First-principles data

orthorhombic AuPd₉In₂ intermetallic (Cmmm), at 6 GPa
functional: GGA-PBE
remark: doubtful
DOS near EF (about ±0.4 eV): 0.772 states/eV per atom

hexagonal chromium niobium vanadium nitride (CrNbVN₃) (P6̄)
functional: LAK
DOS near EF (about ±0.4 eV): 0.233 states/eV per atom
spin polarization near EF: 42.05 %
highest spin magnetic moment among all atomic sites: 1.932 μB

orthorhombic indium gold aluminum antimonide (In₃Au₂AlSb₆) (C222), on the lattice of In3Ga2AlSb6
functional: GGA-PBEsol
DOS near EF (about ±0.4 eV): 0.473 states/eV per atom

monoclinic hafnium titanium molybdenum oxide (Hf₂TiMoO₈) (Cm)
functional: PW91
remark: doubtful: a missing or small moment may come from starting with too little spin, or none
DOS near EF (about ±0.4 eV): 0.454 states/eV per atom

monoclinic Ge₂Si₅C₅ (Cm), at 3 GPa
functional: GGA-PBE
remark: doubtful
DOS near EF (about ±0.4 eV): 0.132 states/eV per atom

trigonal iron cobalt selenide (Fe₅CoSe₆) (P3̄m1), +1.5% uniaxial strain along [11-20]
functional: GGA-PBE
DOS near EF (about ±0.4 eV): 1.097 states/eV per atom
spin polarization near EF: -43.25 %
highest spin magnetic moment among all atomic sites: 2.427 μB
energy relative to the unstrained structure: 1.120 meV per atom
uniaxial stress (tension positive): 1.462 GPa

orthorhombic titanium zirconium tantalum silicide (TiZr₂Ta₅Si₄) (Cmm2), -2% uniaxial strain along [010]
functional: r²SCAN
DOS near EF (about ±0.4 eV): 0.547 states/eV per atom
energy relative to the unstrained structure: 6.264 meV per atom
uniaxial stress (tension positive): -6.281 GPa

orthorhombic hafnium titanium silicide (HfTiSi₂) (Pmc2₁)
functional: revTPSS
DOS near EF (about ±0.4 eV): 0.340 states/eV per atom

tetragonal lithium vanadium fluoride (LiVF₄) (I4₁md)
functional: GGA-PBEsol
remark: doubtful
DOS near EF (about ±0.4 eV): 0.510 states/eV per atom
spin polarization near EF: 100 %

monoclinic Pt₈Ge₃Si₅ (Pm)
functional: r²SCAN
DOS near EF (about ±0.4 eV): 0.257 states/eV per atom

tetragonal neodymium antimonide (NdSb) (I4/mmm)
functional: GGA-PBEsol
DOS near EF (about ±0.4 eV): 2.779 states/eV per atom
highest spin magnetic moment among all atomic sites: 3.004 μB
experiment: NdSb (phase not stated): ordered moment = 2.99 μB (for Nd, 4.2 K)

hexagonal Li₂Fe₃TeO₈ (P6₃mc), +4.5% biaxial strain in the (0001) plane
functional: GGA-PBEsol
DOS near EF (about ±0.4 eV): 0.488 states/eV per atom
spin polarization near EF: -46.97 %
highest spin magnetic moment among all atomic sites: 3.808 μB

CSi5 (P-3m1)
functional: GGA-PBEsol
DOS near EF (about ±0.4 eV): 0.140 states/eV per atom

monoclinic Zr₃Nb₃CN₅ (Cm)
functional: GGA-PBE
DOS near EF (about ±0.4 eV): 0.355 states/eV per atom

pyrite-type PdAs₂
functional: GGA-PBE
DOS near EF (about ±0.4 eV): 0.271 states/eV per atom

monoclinic hafnium ruthenium titanium oxide (HfRuTi₂O₈) (C2/m)
functional: GGA-PBEsol
DOS near EF (about ±0.4 eV): 0.299 states/eV per atom
spin polarization near EF: -60.20 %
highest spin magnetic moment among all atomic sites: 1.340 μB